Calculated properties

Compound & Space group & Case & Method & Result & experimental value \\
\hline
chalcopyrite zinc tin phosphide & - & (110) plane strained biaxially by +1% & PBEsol+D3 & calculated direct band gap 0.842 eV & unstrained ZnSnP2 (I-42d): band gap = 1.66 eV (298 K, direct) \\
As2O3 & P-421c & - & MS2 & calculated direct band gap 3.525 eV & As2O3 (monoclinic, P21/c): band gap = 4.0 eV \\
rhombohedral UCdO4 & - & under biaxial strain of +4.5% in the (0001) plane, other dimensions fixed & HSE06 & calculated direct band gap 3.572 eV; directionally averaged hole effective mass (harmonic mean) 2.334 m₀ & - \\
Ga4In3P5As2 & R3m, rhombohedral & (0001) plane strained biaxially by +1.5% & r²SCAN & calculated direct band gap 0.526 eV & - \\
PoBiBr & P3m1 & +3% uniaxial strain along [11-20] & HSE06+D3 & calculated direct band gap 1.153 eV; median of the energy distribution of optical transitions 3.830 eV; strain energy 3.113 meV per atom; uniaxial stress σ (positive in tension) 1.146 GPa & - \\
Pb4H6Cl10Si4 & P-1, triclinic & -2.4% axial strain in the [100] direction & HSE06+D3(BJ) & calculated direct band gap 3.059 eV; directionally averaged hole effective mass (harmonic mean) 5.028 m₀ & - \\
Li2AgTaSe2S2 & Fmm2, orthorhombic & - & r2SCAN+SOC & calculated direct band gap 2.130 eV & - \\
C10H6O6 & C2/c, monoclinic & at p = 1.5 GPa & evGW0@r2SCAN & calculated direct band gap 4.816 eV & - \\